At the HSE06+D3(BJ) level, Cu2SiO3 (Cmc21) (-1.6% biaxial strain in the (100) plane) shows a theoretical smallest valence-to-conduction band gap at the same k-point of 2.911 eV, a strain energy of 2.652 meV atom⁻¹ and an average in-plane stress (σ_xx + σ_yy)/2 (tensile > 0) of -1.855 GPa.
According to hybrid DFT (HSE06), NbRh2Cu (#123) has a theoretical energy band gap of 0.0 eV.